DFT results

Within r2SCAN, a suspended 1.32 nm diameter [111]-oriented nanowire of CoSi [P2₁3, no. 198] (wire stoichiometry Co₄₉Si₄₉, 98 atoms in the 1D unit cell) (remark: magnetic here, unlike the bulk, perhaps spuriously) is found to have a largest atomic moment, m_max of 1.46 μ_B, a lowest signed atom-resolved magnetic moment (positive along the largest moment) of -0.24 μ_B and a sum of local magnetic moments per 98-atom cell of 26.27 μ_B.
Within RPBE on rescaled r2SCAN geometries, a free-standing 0.42 nm diameter [110] nanowire of TaN [Fm-3m] (4 atoms per repeat, as Ta2N2) (remark: another spin state competes) is found to have a largest atomic moment, m_max of 0.33 μ_B, a lowest signed atom-resolved magnetic moment (positive along the largest moment) of 0.01 μ_B and a sum of local magnetic moments per 4-atom cell of 0.68 μ_B.